Simulation summary

crystal, space group, case, experiment, functional, remark, result
the aqueous cleavage of the Si-O bond of SiF3-OSi(OH)3 (a cluster model of SiO2) by water (helped by F⁻), -, "3 further explicit waters, etchant at 1 mol/L, associative path", -, LC-ωPBE-D3(BJ)/SMD//B3LYP-D4, this method missed its lab check, "free energy of activation ΔG_act (25 °C, max. rise from reactants or any prior minimum, even off-path) 72.6 kJ/mol; lg(k/s⁻¹) per bond from Eyring theory at 25 °C and c(etchant) = 1 mol/L 0.1"
amorphous HfO2 with 6.7 OH per nm², -, "reaction butanal → butanal* (bound by its C and its O), 1.19 nm² cell, gas at 10 Pa", -, transition-state theory on optB88-vdW//r2SCAN+rVV10, r2SCAN+rVV10 missed its lab check on sticking probabilities; one patch of a glass that a learned potential made; with estimated vibrations, log10 of the forward rate constant from the adsorbed state (s⁻¹) at 250 °C 8.1
"In-Ga-Zn oxide (amorphous, 1:1:2 metal atomic ratio)", -, "O atom (bonded to 1 In, 1 Ga and 2 Zn; 3.81 Å from the defect) at an O vacancy holding one H (charge +1; as H on metal; the missing O was bonded to 1 In and 3 Zn; nearest metals Zn at 1.8 Å, In at 2.1 Å, Zn at 2.3 Å, Zn at 2.5 Å and Zn at 3.6 Å)", -, r2SCAN, "such values missed their lab check; a learned potential made the glass; the sign means little, as η is near 1", ¹⁷O QCC (C_Q) 2.05 MHz; EFG asymmetry parameter η 0.94
(2×1)-reconstructed Si0.5Ge0.5(100) surface with each dimer atom terminated by one chlorine atom, -, "etch step (*Ge)2(*GeCl)SiCl → the surface without it + SiCl2(g) (SiCl2 leaving, with its neighbour's Cl), at the Si that starts bonded to Cl at 2.04, Ge at 2.38, Ge at 2.39 and Ge at 2.46 Å, whose 2.39 Å bond breaks, whose 2.38 Å bond breaks, whose 2.46 Å bond breaks, 1.22 nm² cell", -, rev-vdW-DF2//r2SCAN+rVV10, r2SCAN+rVV10 missed its lab check on barriers; for the first to leave a perfect terrace; its electronic state is in doubt; one random arrangement of the alloy, activation energy barrier 3.02 eV; reverse barrier from the adsorbed products 0.39 eV
"Cu(111) (bare) versus SiOCH, represented by methylated amorphous SiO2 with 2.8 Si–CH3 and 1.4 OH per nm²", -, "initial uptake of bis(cyclopentadienyl)ruthenium after the inhibitor (dimethylamino)trimethylsilane (100 Pa; a layer with a one-molecule gap in each cell wherever it stays, which leaves SiOCH with none), precursor at 10 Pa", -, transition-state theory on rev-vdW-DF2//r2SCAN+rVV10 (no better than guessing on published processes), "this method missed its lab check on sticking probabilities; first steps on ideal surfaces, not a film's selectivity; one patch of a glass that a learned potential made; the slab may have a lower form; this approach missed its lab check on selectivity; uptake on Cu(111) may be too high; uptake on SiOCH may be too low", orders of magnitude by which uptake on Cu(111) is faster than on SiOCH at 150 °C 14.1; orders of magnitude by which uptake on Cu(111) is faster than on SiOCH at 250 °C 10.6; orders of magnitude by which uptake on Cu(111) is faster than on SiOCH at 350 °C 8.5
amorphous In-Ga-Zn oxide (In:Ga:Zn = 3:1:2), -, "In atom (neighbours O at 2.05, 2.13, 2.17 and 2.18 Å; H at 1.84 Å; nearest metal Zn at 3.05 Å; 1.84 Å from the defect) at an O vacancy holding one H (charge 0; as H on metal; the missing O was bonded to 3 In; nearest metals In at 2.0 Å, In at 2.2 Å, In at 2.4 Å, Zn at 3.4 Å and Zn at 3.5 Å)", -, HSE06 on r2SCAN geometries, a learned potential made the glass; it may ionize in a larger cell; this form is never the stable one in HSE06, spin-up minus spin-down s-electron count in the atomic PAW sphere 0.030 electrons; p component of the local spin magnetization in the PAW sphere 0.028 electrons; atomic d spin population ρd within the PAW radius 0.004 electrons
pristine CoSi2(111) terminated by a complete Si–Co–Si triple layer, -, "C atom (bonded to 3 H and N; one of 8 alike) of intact adsorbed Sn(NMe2)4, coverage 0.91 per nm²", -, r2SCAN ΔSCF on r2SCAN+rVV10 geometries, "its lab check passed, but had no case like this; partly dissociated, with a bond stretched by over 18%; at best metastable, as a reacted form is lower", Fermi-referenced C 1s XPS binding energy calibrated to a single measured peak 285.34 eV
HfCl4 adsorbed on the bare (0001) facet of Ru, -, "coverage 0.99 per nm², intact", -, vdW-DF2, the same calculation in r2SCAN+rVV10 missed its lab check, E_ads (negative for stable adsorption) -1.42 eV
2H-WSe2, -, "(Cl_Se–P_Se) defect complex, 2H polytype, at the measured lattice, charge 0, atom: W with 1 P at 2.43 Å, 1 Cl at 2.47 Å and 4 Se at 2.51 to 2.54 Å, 2.4 Å from the defect", -, HSE06 ΔSCF on r2SCAN geometries, "such values missed their lab check, which had only other elements", W 4f core-level shift relative to the perfect crystal 0.07 eV
anatase TiO2 with 1 Al for Ti and 1 F for O in 16 formula units, -, "lowest arrangement found, stress-free, space group Pm, the ideal anatase cell's axes a ≤ b", -, LDA, the same calculation in PBEsol on the r2SCAN+rVV10 structure missed its lab check, "clamped-ion permittivity ε∞,a 6.45; ε^∞_bb 6.56; ε∞ along c 5.93"
Si, -, "Rh_Si, in its lowest form at each charge", -, DD-r2SCAN, -, "relaxation volume in charge state 0 -3.7 Å³; lower bound over defect orientations of the formation energy change per unit tensile biaxial strain in the (001) plane, defect charge 0 -13 meV/%; maximum dE_f/dε over defect orientations for biaxial tensile strain in the (001) plane, charge state 0 50 meV/%; strain sensitivity of the defect formation energy under [110] uniaxial tensile stress, signed minimum over orientations (q = 0) -53 meV/%; strain derivative of the defect formation energy for uniaxial stress along [110] (tensile strain positive), charge state 0, maximum over defect orientations 41 meV/%"
bare C54-phase TiSi2(001), -, "surface Ti atom (bonded to H and 8 Si, and to C of the adsorbate; level with the adsorbate-free surface's top heavy atom) beside reacted Ta(NMe2)5 (split into C8H24N4Ta (on Si and Ti) and C2H6N (on Ti)), coverage 0.64 per nm²", -, PBEsol ΔSCF on r2SCAN+rVV10 geometries, "its lab check passed, but had no case like this; the thin slab distorts; the surface is metastable, as it has a lower form; its calibration, in a metal, may not carry over; other products may be lower", Fermi-referenced Ti 2p3/2 XPS binding energy calibrated to a single measured peak 453.74 eV
OH-terminated amorphous Al2O3 (7.2 OH nm⁻²), -, "reaction O-H* + MoOCl4 → O-MoOCl3* + HCl at a full inhibitor layer of acetylacetone (enol) (bound by Hacac + OH* → C5H7O2* + H2O; 3.6 per nm²), less one molecule per cell,, 1.11 nm² cell, gas at 10 Pa", -, transition-state theory on rev-vdW-DF2//r2SCAN+rVV10, "not checked against measurements; from a constrained structure, not a true saddle; one patch of a glass that a learned potential made; the slab has a lower form; with estimated vibrations", "log10 of the net turnover frequency in s⁻¹ at 250 °C, neglecting competing reactions 2.6; log10 of the net turnover frequency in s⁻¹ at 400 °C, neglecting competing reactions 1.9; log10 of the net turnover frequency in s⁻¹ at 550 °C, neglecting competing reactions 1.5"
amorphous InGaZnO4 (cooled at 3 K/ps), -, "H atom (neighbours Ga at 1.66 Å (which has 3 O), In at 1.98 Å (5 O); nearest O at 2.63 and 2.69 Å) at an O vacancy holding two H (charge 0; as two H on metals; the missing O was bonded to 2 In and 1 Ga; nearest metals Ga at 1.9 Å, In at 2.0 Å, In at 2.5 Å, Zn at 3.1 Å and Ga at 3.4 Å)", -, HSE06 on r2SCAN geometries, "such values missed their lab check, which had only other elements; a learned potential made the glass", C_Q (e²qQ/h) of ²H 0.071 MHz; EFG asymmetry parameter η 0.33
cubic Mo(411), Im-3m, "unreconstructed, vicinal to (211)", "Mo (bcc, Im-3m): work function 4.3 eV (polycrystal)", r2SCAN+rVV10 on rescaled PBEsol geometries, not checked against measurements, workfunction 3.91 eV
one molybdenum atom on an unsupported 1H-NbS2 monolayer with a pair of sulfur vacancies stacked directly above one another in the two faces, -, at the transition state for passing through, -, rev-vdW-DF2, -, distance from the sheet's mid-plane 0.56 Å; QTAIM charge of Mo 0.16 e; Hirshfeld-partitioned spin magnetization on Mo 0.00 Bohr magnetons; spin moment of the whole cell (N↑ − N↓) 0 Bohr magnetons; shortest Mo–Nb distance d_min 2.36 Å; shortest Mo–S distance d_min 2.49 Å
"stack of α-In2Se3-type Ga2Se3 (fourfold side down), α-In2Se3-type Ga2Se3 (fourfold side up) and α-In2Se3-type Ga2Se3 (fourfold side down) (bottom to top) in AbBcA BaCcB CaAbC stacking", -, "sites lettered from the bottom, anions in capitals", -, rev-vdW-DF2, not checked against measurements, calculated band gap 0.59 eV
"N-MoOF3* on amorphous Si3N4 (4.3 NH2 nm⁻², 4.3 NH nm⁻²) formed from MoOF4 and N-H* by HF elimination", -, "reaction MoOF3* + H2 → MoHF3(OH)*, 1.16 nm² cell, gas at 10 Pa", -, transition-state theory on optB88-vdW//r2SCAN+rVV10, "not checked against measurements; its edge-sharing tetrahedra may be unusually reactive; one patch of a glass that a learned potential made; the product can fall back, so it assumes a further step that takes 1 s; the slab has a lower form; with estimated vibrations", "log10 of the net turnover frequency in s⁻¹ at 150 °C, neglecting competing reactions -26.7; log10 of the net turnover frequency in s⁻¹ at 250 °C, neglecting competing reactions -23.5; log10 of the net turnover frequency in s⁻¹ at 350 °C, neglecting competing reactions -21.4; log10 of the net turnover frequency in s⁻¹ at 450 °C, neglecting competing reactions -19.8"
alpha-quartz SiO2, P3_221, "(Ge_Si–O_i) defect complex, charge -1, spin 1/2, about C1 symmetry, nucleus: Ge with 5 O at 1.76 to 1.91 Å, part of the defect, 1.91 Å from the atom with the most spin", -, PBEsol on HSE06 geometries, -, germanium-73 quadrupole coupling constant (QCC) -17.3 MHz; site spin magnetisation (Voronoi-cell integration) -0.009 electrons
hydrogenated amorphous silicon carbonitride (SiCN:H) with 39% H (modelled as Si36N22C28H54), -, "reaction Si-H + NH3 → Si-NH2 + H2 of one molecule with one Si-H bond, at one 1.47 Å bond picked as typical, with the attacked Si bonded to 1 H and 3 N, and the leaving H to 1 Si", -, r2SCAN+rVV10, the glass is a bond-switching model, calculated HOMO–LUMO gap at Γ of the initial molecule-free cell 3.94 eV; calculated HOMO–LUMO gap of the reactant-complex cell at Γ 3.88 eV; calculated Eg(Γ) at the transition state 3.91 eV; calculated HOMO–LUMO gap of the product cell at Γ 3.85 eV
adsorbed SiH4 on Ge(110):H with every surface Ge site bearing one H, -, "coverage 0.74 per nm², intact", -, rev-vdW-DF2//r2SCAN+rVV10, not checked against measurements, E_ads (negative for stable adsorption) -0.15 eV
"Ta(CH2)(CH3)2Cl2 adsorbate on TaSi2(10-12), Si-terminated", -, -, -, rev-vdW-DF2, -, net charge of the adsorbed species by Bader analysis -1.74 e; Δφ on adsorption at 1.53 nm² per adsorbate -0.09 eV; highest-frequency harmonic mode of the adsorbate 3019 cm⁻¹
isolated neutral N–Ba atom pair, -, "lowest electronic state found, the interaction energy over the bare nuclei's repulsion", -, scalar-relativistic r2SCAN, not checked against measurements, Coulomb screening factor for atoms 1.8 Å apart -0.000872
a free-standing (0001) film of 8 cation layers cut from layered hexagonal (P63/mmc) ZnO, -, "indexed on a 3.4 × 3.4 × 4.4 Å cell, bare", -, LDA on r2SCAN+rVV10 geometries, not checked against measurements, surface energy per unit area (mean of both faces) 0.65 J/m2; energy referenced to the bulk hexagonal wurtzite (P63mc) crystal 226.8 meV per cation; energy of the crystal that it was cut from relative to the bulk wurtzite (P63mc) phase 123.7 meV per cation; magnitude of the vacuum-level offset between the two faces 0.01 eV